Computed values

Task: estimate the OrbMol (a learned potential, on PBE0 structures) result for H3Si-OSiF3.
Answer: energy required to break the Si-O bond 5.853 eV, energy change on reaction with one fluorine atom -0.381 eV and reaction energy ΔEr with CF• -0.907 eV

Q: What does CCSD(T) at the basis limit give for H3Si-OH?
A: The energy required to break the Si-O bond is 5.320 eV, the energy change on reaction with one fluorine atom is -1.211 eV and the reaction energy ΔEr with CF• is -2.237 eV.

Task: estimate the MP2 (PySCF) result for H3Si-OSiH3.
Answer: energy required to break the Si-O bond 5.850 eV and energy change on reaction with one fluorine atom -0.793 eV